## Ag3Bi2 in C2/m
GGA-PBEsol results
remark: without LO-TO splitting
top optical phonon: 187 cm-1

## Zr4CuIn3 in #123
GGA-PBEsol results
remark: without LO-TO splitting
top optical phonon: 194 cm-1

## RuPdAs in F-43m
PET-OMat-S (machine-learned potential) results
remark: without LO-TO splitting
top optical phonon: 239 cm-1

## Cu2Ge3 in #194
PET-OMAD-S (machine-learned potential) results
remark: without LO-TO splitting
top optical phonon: 241 cm-1

## CuHf in #221
GGA-PBEsol results
remark: without LO-TO splitting
top optical phonon: 149 cm-1

## neptunium diantimonide (NpSb2) in #129
PET-OMat-S (machine-learned potential) results
remark: not the ground state; without LO-TO splitting
top optical phonon: 140 cm-1

## γ-titanium aluminide, uniaxial strain ε = +1.5% along [110]
GGA-PBEsol results
remark: without LO-TO splitting
top optical phonon: 312 cm-1

## GdAu2Mg in Fm-3m
GGA-PBEsol results
remark: without LO-TO splitting
top optical phonon: 199 cm-1

## PtMoS4 in #12
rev-vdW-DF2 results
remark: without LO-TO splitting
top optical phonon: 354 cm-1

## Mg2AgAu3Hg10 in Cm
PET-MAD-S 1.6 (machine-learned potential) results
remark: without LO-TO splitting
top optical phonon: 270 cm-1

## LiCd2ScTe4 in #121
GGA-PBEsol results
remark: without LO-TO splitting
top optical phonon: 305 cm-1

## SnBiAs2 in #160
rVV10 results
remark: without LO-TO splitting
top optical phonon: 171 cm-1

## Hf3Pt2FeAl3 in #189
HSE results
remark: without LO-TO splitting
top optical phonon: 327 cm-1

## Ti5Sb in Cmmm
MACE-MPA-0 (machine-learned potential) results
remark: doubtful: it relaxed to a cell whose proportions differ from the given one's by over 8%; without LO-TO splitting
top optical phonon: 209 cm-1

## Mn2CoPt2Pd3 in #38
PET-OMat-S (machine-learned potential) results
remark: without LO-TO splitting
top optical phonon: 214 cm-1

## ordered NbCoGe0.5Si0.5 in #26
PET-OMat-S (machine-learned potential) results
remark: without LO-TO splitting
top optical phonon: 419 cm-1